Relaxed structures from a DFT study of interstitial Mg at the perfect screw dislocation in Si (Fd-3m)

They can include metastable forms and reference structures, such as a clean host or a free molecule. Learned potentials proposed many of the starting structures, and made any amorphous part.

The defect in the dipole's cell (MgSi576, charge -2), relaxed in r2SCAN:
577
Lattice="20.3435 -18.8596 1.9249 19.8426 18.8596 -1.9245 0 0 15.3992" pbc="T T T"
Si 28.89 9.815 -0.956
Si 13.286 8.966 -0.692
Si 26.655 9.07 -0.739
Si 13.278 6.611 -0.627
Si 15.508 9.765 -0.559
Si 24.414 13.011 -0.581
Si 17.76 5.875 -0.466
Si 24.432 5.926 -0.536
Si 19.977 6.683 -0.456
Si 19.973 9.04 -0.499
Si 22.194 9.846 -0.541
Si 15.514 12.12 -0.53
Si 22.192 12.204 -0.489
Si 17.729 12.931 -0.451
Si 17.786 3.521 -0.323
Si 17.716 15.285 -0.315
Si 19.923 16.105 -0.294
Si 15.735 0.364 -0.026
Si 39.065 0.386 0.006
Si 19.852 18.455 -0.045
Si 13.569 -0.452 0.051
Si 5.595 0.443 0.082
Si 28.766 0.546 0.299
Si 24.641 -3.51 0.393
Si 13.506 -2.811 0.365
Si 5.482 2.787 0.364
Si 34.523 3.475 0.393
Si 26.862 -2.703 0.538
Si 32.306 2.651 0.522
Si 11.319 -3.698 0.649
Si 7.715 3.509 0.614
Si 11.307 -6.018 0.721
Si 7.708 5.884 0.706
Si 29.149 -6.678 0.84
Si 30.013 6.674 0.85
Si 30.02 9.032 0.924
Si 9.055 -6.686 1.044
Si 9.926 9.014 0.971
Si 9.924 6.65 1.051
Si 31.374 -5.934 1.174
Si 27.743 3.685 1.231
Si 27.76 6.005 1.165
Si 12.162 9.758 1.191
Si 25.544 9.855 1.23
Si 31.384 -3.574 1.259
Si 12.2 2.68 1.348
Si 14.407 5.845 1.343
Si 25.545 12.218 1.295
Si 6.766 -2.663 1.377
Si 16.63 6.643 1.434
Si 23.318 6.709 1.399
Si 16.628 8.999 1.384
Si 23.317 9.066 1.366
Si 18.848 9.805 1.426
Si 14.393 12.896 1.384
Si 4.548 -3.486 1.497
Si 33.604 -2.814 1.523
Si 25.558 2.798 1.524
Si 14.421 3.487 1.49
Si 21.099 5.905 1.476
Si 18.843 12.159 1.47
Si 21.06 12.969 1.46
Si 10.284 -0.549 1.606
Si 18.91 2.736 1.635
Si 21.121 3.55 1.611
Si 21.034 15.322 1.604
Si 33.532 -0.47 1.823
Si 25.497 0.441 1.846
Si 23.333 -0.381 1.919
Si 2.198 0.418 1.908
Si 12.403 0.356 1.885
Si 18.983 0.387 1.91
Si 35.736 0.36 1.915
Si 16.778 -0.431 1.959
Si 6.673 -0.339 2.03
Si 19.155 -16.122 2.183
Si 21.366 -15.305 2.205
Si 21.279 -3.54 2.211
Si 16.833 -2.784 2.191
Si 21.344 -12.95 2.337
Si 19.089 -6.7 2.343
Si 14.621 -3.589 2.296
Si 23.489 -2.723 2.255
Si 35.659 2.704 2.266
Si 4.357 3.576 2.289
Si 16.879 -12.217 2.378
Si 23.563 -12.148 2.412
Si 16.874 -9.859 2.429
Si 23.564 -9.791 2.443
Si 19.096 -9.056 2.385
Si 14.633 -5.943 2.425
Si 21.308 -5.894 2.353
Si 14.656 -13.022 2.469
Si 25.79 -6.631 2.513
Si 10.155 -2.771 2.517
Si 12.412 -9.087 2.626
Si 25.785 -8.986 2.579
Si 12.417 -6.738 2.634
Si 28.04 -3.498 2.575
Si 31.158 3.491 2.558
Si 28.027 -5.865 2.701
Si 8.813 2.865 2.66
Si 31.152 5.855 2.702
Si 28.782 0.573 2.793
Si 8.707 0.558 2.935
Si 28.893 9.834 2.9
Si 7.935 -5.864 3.034
Si 11.057 5.848 3.044
Si 32.517 -6.751 3.108
Si 28.909 2.878 3.071
Si 26.654 6.735 3.14
Si 26.659 9.086 3.134
Si 7.946 -3.496 3.156
Si 30.266 -2.81 3.179
Si 11.061 3.483 3.186
Si 13.282 6.633 3.229
Si 13.28 8.995 3.163
Si 24.435 5.938 3.321
Si 19.972 9.033 3.349
Si 15.507 9.775 3.294
Si 22.193 9.84 3.306
Si 15.506 12.129 3.324
Si 24.412 12.998 3.261
Si 34.733 -3.613 3.433
Si 24.45 3.583 3.449
Si 17.754 5.868 3.383
Si 19.974 6.678 3.391
Si 22.19 12.196 3.357
Si 17.723 12.937 3.402
Si 36.937 -2.789 3.547
Si 3.4 -2.717 3.481
Si 15.56 2.698 3.473
Si 17.776 3.512 3.523
Si 17.698 15.292 3.538
Si 22.241 2.772 3.556
Si 19.91 16.106 3.562
Si 26.762 -0.329 3.722
Si 3.24 -0.377 3.825
Si 36.892 -0.436 3.79
Si 15.605 0.357 3.833
Si 22.295 0.423 3.834
Si 32.522 0.361 3.835
Si 39.093 0.385 3.841
Si 19.835 18.455 3.836
Si 13.38 -0.458 3.933
Si 20.104 -0.399 3.861
Si 5.406 0.438 3.902
Si 30.407 -0.585 3.99
Si 22.491 -16.092 4.105
Si 18.032 -15.343 4.142
Si 17.955 -3.568 4.13
Si 20.167 -2.752 4.108
Si 24.639 -3.485 4.238
Si 13.492 -2.802 4.214
Si 5.468 2.796 4.215
Si 34.524 3.491 4.247
Si 18.006 -12.986 4.282
Si 24.685 -12.93 4.34
Si 20.226 -12.178 4.272
Si 20.221 -9.821 4.312
Si 15.758 -6.724 4.337
Si 22.441 -6.657 4.302
Si 17.976 -5.922 4.261
Si 13.538 -12.236 4.439
Si 15.758 -9.08 4.369
Si 22.444 -9.016 4.354
Si 24.663 -5.847 4.394
Si 26.857 -2.657 4.351
Si 32.304 2.683 4.39
Si 26.908 -12.15 4.51
Si 13.538 -9.883 4.505
Si 26.91 -9.794 4.521
Si 11.26 -3.523 4.464
Si 7.655 3.683 4.499
Si 11.268 -5.898 4.558
Si 7.667 6.003 4.571
Si 29.146 -6.683 4.69
Si 30.02 6.662 4.689
Si 29.14 -9.043 4.765
Si 9.927 9.026 4.82
Si 30.02 9.023 4.766
Si 9.052 -6.664 4.902
Si 9.92 6.667 4.896
Si 31.397 -6.015 5.014
Si 27.794 5.92 5.016
Si 31.423 -3.691 5.081
Si 27.796 3.558 5.088
Si 12.157 9.775 5.064
Si 25.532 9.872 5.084
Si 6.777 -2.697 5.197
Si 12.21 2.649 5.227
Si 14.406 5.833 5.191
Si 23.312 6.715 5.249
Si 16.629 8.997 5.232
Si 23.312 9.07 5.218
Si 25.533 12.225 5.152
Si 14.388 12.904 5.245
Si 4.556 -3.504 5.336
Si 14.429 3.471 5.345
Si 21.095 5.908 5.325
Si 16.63 6.639 5.285
Si 18.851 9.805 5.274
Si 18.849 12.161 5.316
Si 21.068 12.971 5.307
Si 33.616 -2.842 5.36
Si 25.579 2.799 5.375
Si 21.046 15.327 5.447
Si 8.691 0.533 5.456
Si 18.903 2.738 5.48
Si 21.114 3.554 5.457
Si 33.679 -0.497 5.657
Si 6.572 -0.373 5.735
Si 18.969 0.387 5.733
Si 25.697 0.458 5.676
Si 16.779 -0.434 5.76
Si 23.47 -0.365 5.763
Si 2.197 0.416 5.811
Si 35.829 0.362 5.764
Si 12.301 0.325 5.88
Si 19.163 -16.124 6.03
Si 16.828 -2.783 6.031
Si 21.374 -15.312 6.052
Si 14.617 -3.592 6.14
Si 21.296 -3.525 6.065
Si 23.514 -2.708 6.113
Si 35.67 2.702 6.108
Si 4.354 3.575 6.146
Si 21.351 -12.955 6.185
Si 16.882 -12.209 6.23
Si 19.1 -9.047 6.237
Si 19.096 -6.691 6.196
Si 21.317 -5.882 6.204
Si 14.661 -13.011 6.328
Si 23.571 -12.151 6.262
Si 16.878 -9.852 6.28
Si 23.566 -9.794 6.292
Si 14.633 -5.945 6.265
Si 12.407 -9.083 6.447
Si 25.794 -9.01 6.423
Si 12.41 -6.726 6.436
Si 25.789 -6.645 6.358
Si 28.001 -3.485 6.391
Si 8.819 2.755 6.367
Si 31.142 3.501 6.418
Si 28.013 -5.854 6.541
Si 10.163 -2.879 6.509
Si 30.354 -0.501 6.477
Si 31.141 5.865 6.558
Si 28.891 9.816 6.745
Si 10.268 -0.573 6.785
Si 7.919 -5.861 6.894
Si 30.245 -2.828 6.898
Si 11.041 5.846 6.885
Si 32.507 -6.729 6.992
Si 7.916 -3.497 7.035
Si 28.92 2.825 7.013
Si 11.028 3.478 7.007
Si 26.65 6.726 6.956
Si 13.284 8.969 7.006
Si 26.656 9.074 6.965
Si 13.278 6.613 7.072
Si 15.506 9.77 7.142
Si 24.416 13.008 7.121
Si 17.762 5.876 7.234
Si 24.432 5.934 7.162
Si 19.98 6.684 7.244
Si 19.974 9.039 7.201
Si 22.196 9.845 7.16
Si 15.509 12.126 7.173
Si 22.193 12.203 7.211
Si 17.727 12.932 7.249
Si 34.715 -3.605 7.296
Si 3.42 -2.719 7.322
Si 15.578 2.705 7.33
Si 24.443 3.582 7.291
Si 36.922 -2.788 7.411
Si 22.233 2.77 7.396
Si 17.788 3.523 7.376
Si 17.709 15.287 7.382
Si 19.919 16.104 7.404
Si 32.411 0.374 7.49
Si 22.291 0.418 7.637
Si 3.372 -0.376 7.683
Si 20.084 -0.4 7.686
Si 26.687 -0.353 7.723
Si 36.864 -0.439 7.681
Si 15.734 0.364 7.673
Si 39.056 0.386 7.712
Si 19.849 18.455 7.656
Si 13.569 -0.452 7.751
Si 5.596 0.443 7.782
Si 28.799 0.626 7.824
Si 22.485 -16.091 7.967
Si 18.038 -15.339 7.987
Si 17.948 -3.562 7.977
Si 20.16 -2.751 7.953
Si 18.01 -12.984 8.13
Si 20.229 -12.178 8.118
Si 17.969 -5.918 8.11
Si 24.652 -3.495 8.094
Si 13.506 -2.811 8.065
Si 5.483 2.787 8.063
Si 34.519 3.481 8.084
Si 24.686 -12.929 8.199
Si 20.223 -9.821 8.16
Si 15.753 -9.077 8.22
Si 22.445 -9.016 8.202
Si 15.749 -6.721 8.188
Si 22.442 -6.658 8.152
Si 24.666 -5.856 8.243
Si 26.877 -2.684 8.24
Si 32.297 2.672 8.22
Si 13.527 -12.219 8.288
Si 11.319 -3.698 8.348
Si 7.715 3.51 8.313
Si 26.903 -12.131 8.407
Si 13.525 -9.858 8.352
Si 26.907 -9.779 8.397
Si 11.307 -6.017 8.421
Si 7.708 5.886 8.405
Si 29.13 -6.669 8.537
Si 30.011 6.669 8.548
Si 29.143 -9.034 8.617
Si 30.019 9.028 8.623
Si 9.056 -6.685 8.745
Si 9.924 6.654 8.749
Si 9.924 9.019 8.668
Si 31.351 -5.928 8.875
Si 27.741 3.67 8.921
Si 27.762 5.995 8.867
Si 12.159 9.766 8.885
Si 25.545 9.849 8.936
Si 31.349 -3.546 8.975
Si 12.201 2.681 9.048
Si 14.408 5.845 9.04
Si 25.547 12.214 8.999
Si 6.768 -2.664 9.077
Si 16.631 6.645 9.133
Si 23.319 6.708 9.1
Si 16.628 9 9.083
Si 23.318 9.065 9.068
Si 18.849 9.805 9.125
Si 14.387 12.913 9.082
Si 4.55 -3.488 9.197
Si 33.588 -2.807 9.221
Mg 30.662 -0.761 9.242
Si 25.552 2.803 9.222
Si 14.422 3.487 9.189
Si 21.1 5.905 9.176
Si 18.844 12.159 9.168
Si 21.061 12.968 9.158
Si 10.284 -0.549 9.307
Si 18.911 2.736 9.333
Si 21.122 3.549 9.309
Si 21.035 15.321 9.3
Si 33.487 -0.452 9.505
Si 23.344 -0.379 9.615
Si 2.196 0.418 9.608
Si 12.403 0.356 9.585
Si 18.988 0.387 9.604
Si 35.715 0.38 9.612
Si 25.509 0.451 9.555
Si 16.782 -0.431 9.656
Si 6.675 -0.339 9.73
Si 19.15 -16.122 9.885
Si 21.363 -15.306 9.906
Si 21.283 -3.537 9.91
Si 16.834 -2.783 9.89
Si 21.343 -12.951 10.037
Si 19.091 -6.699 10.042
Si 14.622 -3.588 9.995
Si 23.495 -2.72 9.957
Si 35.642 2.718 9.969
Si 4.357 3.576 9.989
Si 16.877 -12.217 10.077
Si 23.562 -12.148 10.112
Si 16.873 -9.859 10.128
Si 23.564 -9.79 10.143
Si 19.096 -9.055 10.085
Si 14.633 -5.943 10.124
Si 21.309 -5.892 10.053
Si 14.652 -13.017 10.167
Si 25.786 -6.63 10.214
Si 10.155 -2.771 10.218
Si 12.41 -9.089 10.325
Si 25.785 -8.985 10.279
Si 12.417 -6.74 10.334
Si 28.018 -3.501 10.275
Si 31.145 3.472 10.257
Si 28.022 -5.866 10.411
Si 8.814 2.866 10.358
Si 31.141 5.841 10.401
Si 8.709 0.559 10.634
Si 28.893 9.828 10.601
Si 7.935 -5.866 10.735
Si 28.723 0.51 10.657
Si 11.058 5.85 10.742
Si 32.512 -6.74 10.804
Si 28.895 2.835 10.758
Si 26.658 6.711 10.849
Si 26.662 9.069 10.839
Si 7.947 -3.497 10.856
Si 11.062 3.485 10.885
Si 13.283 6.634 10.924
Si 13.281 8.995 10.856
Si 30.21 -2.798 10.984
Si 24.433 5.932 11.024
Si 19.971 9.032 11.049
Si 15.507 9.78 10.99
Si 22.192 9.838 11.007
Si 15.505 12.136 11.02
Si 24.412 12.998 10.96
Si 34.725 -3.592 11.141
Si 17.754 5.867 11.081
Si 19.973 6.676 11.091
Si 22.19 12.195 11.057
Si 17.724 12.939 11.099
Si 36.935 -2.785 11.245
Si 3.401 -2.717 11.179
Si 15.56 2.698 11.172
Si 17.777 3.512 11.221
Si 24.443 3.578 11.15
Si 17.704 15.295 11.234
Si 22.235 2.768 11.257
Si 19.914 16.108 11.257
Si 3.242 -0.377 11.522
Si 26.708 -0.374 11.462
Si 36.873 -0.433 11.49
Si 15.607 0.357 11.531
Si 22.291 0.418 11.528
Si 39.08 0.387 11.535
Si 19.834 18.457 11.528
Si 13.381 -0.459 11.632
Si 20.101 -0.403 11.556
Si 5.407 0.438 11.601
Si 32.441 0.35 11.586
Si 22.49 -16.093 11.805
Si 18.024 -15.344 11.843
Si 17.954 -3.57 11.829
Si 20.165 -2.754 11.807
Si 24.632 -3.5 11.943
Si 13.492 -2.803 11.913
Si 5.469 2.796 11.914
Si 18 -12.988 11.982
Si 24.685 -12.93 12.039
Si 20.222 -12.181 11.971
Si 20.218 -9.824 12.012
Si 15.755 -6.728 12.037
Si 22.435 -6.663 12.003
Si 17.973 -5.925 11.96
Si 30.306 -0.566 12.014
Si 34.502 3.483 11.958
Si 13.529 -12.245 12.138
Si 15.753 -9.086 12.069
Si 22.44 -9.021 12.054
Si 24.657 -5.859 12.1
Si 26.851 -2.692 12.078
Si 32.274 2.682 12.107
Si 26.909 -12.15 12.209
Si 13.532 -9.89 12.205
Si 26.912 -9.795 12.22
Si 11.26 -3.526 12.164
Si 7.656 3.683 12.198
Si 11.267 -5.901 12.258
Si 7.669 6.002 12.27
Si 29.149 -6.686 12.394
Si 30.012 6.647 12.391
Si 29.142 -9.045 12.467
Si 9.93 9.024 12.52
Si 30.016 9.012 12.467
Si 9.051 -6.668 12.603
Si 9.921 6.666 12.595
Si 31.402 -6.021 12.717
Si 27.797 5.874 12.725
Si 31.456 -3.7 12.817
Si 27.799 3.495 12.806
Si 12.163 9.768 12.76
Si 25.531 9.869 12.782
Si 6.776 -2.696 12.896
Si 12.21 2.65 12.926
Si 14.405 5.835 12.888
Si 16.628 8.997 12.929
Si 23.312 9.067 12.919
Si 25.533 12.224 12.85
Si 14.392 12.906 12.945
Si 4.555 -3.504 13.035
Si 14.429 3.472 13.043
Si 21.093 5.906 13.026
Si 16.629 6.639 12.982
Si 23.31 6.71 12.951
Si 18.85 9.805 12.973
Si 18.848 12.162 13.014
Si 21.068 12.972 13.006
Si 33.631 -2.817 13.082
Si 25.567 2.778 13.073
Si 21.046 15.328 13.146
Si 8.691 0.533 13.155
Si 18.9 2.736 13.18
Si 21.11 3.551 13.158
Si 33.657 -0.466 13.396
Si 6.572 -0.373 13.435
Si 18.967 0.385 13.429
Si 25.642 0.435 13.39
Si 16.778 -0.435 13.458
Si 23.43 -0.38 13.471
Si 2.196 0.417 13.505
Si 35.821 0.364 13.467
Si 12.303 0.325 13.579
Si 19.158 -16.123 13.73
Si 16.827 -2.785 13.73
Si 21.371 -15.313 13.751
Si 14.616 -3.594 13.839
Si 21.286 -3.535 13.766
Si 23.501 -2.722 13.815
Si 35.667 2.703 13.811
Si 4.355 3.574 13.844
Si 21.349 -12.957 13.885
Si 16.874 -12.215 13.931
Si 19.095 -9.053 13.937
Si 19.09 -6.697 13.896
Si 21.31 -5.89 13.905
Si 14.649 -13.018 14.029
Si 23.569 -12.155 13.962
Si 16.872 -9.857 13.981
Si 23.564 -9.799 13.992
Si 14.631 -5.949 13.965
Si 12.403 -9.09 14.149
Si 25.793 -9.018 14.124
Si 12.407 -6.732 14.136
Si 25.787 -6.657 14.06
Si 28.011 -3.512 14.107
Si 8.82 2.754 14.066
Si 31.114 3.482 14.146
Si 10.163 -2.879 14.209
Si 28.014 -5.877 14.252
Si 31.13 5.852 14.262
Si 10.269 -0.573 14.484
Si 30.408 -0.584 14.498
Si 7.918 -5.861 14.593
Si 30.263 -2.902 14.647
Si 11.042 5.845 14.585
Si 32.515 -6.74 14.693
Si 7.915 -3.497 14.735
Si 11.029 3.478 14.707
Si 26.648 6.719 14.65
Si 28.902 2.756 14.761
Si 34.736 -3.602 15.004
Si 3.419 -2.717 15.02
Si 15.576 2.705 15.03
Si 24.442 3.571 14.992
Si 36.94 -2.787 15.109
Si 22.229 2.765 15.099
Si 32.44 0.324 15.303
Si 22.268 0.413 15.344
Si 3.37 -0.374 15.38
Si 20.068 -0.405 15.39
Si 26.657 -0.38 15.412
Si 36.879 -0.438 15.376
Si 22.486 -16.09 15.665
Si 18.035 -15.339 15.688
Si 17.943 -3.566 15.677
Si 20.153 -2.755 15.653
Si 18.008 -12.985 15.829
Si 20.227 -12.18 15.817
Si 17.965 -5.922 15.81
Si 24.686 -12.93 15.898
Si 20.221 -9.825 15.86
Si 15.749 -9.082 15.92
Si 22.442 -9.022 15.901
Si 15.746 -6.725 15.888
Si 22.437 -6.666 15.851
Si 24.66 -5.867 15.943
Si 13.519 -12.229 15.993
Si 26.903 -12.133 16.107
Si 13.521 -9.865 16.053
Si 26.909 -9.783 16.097
Si 29.145 -9.04 16.319
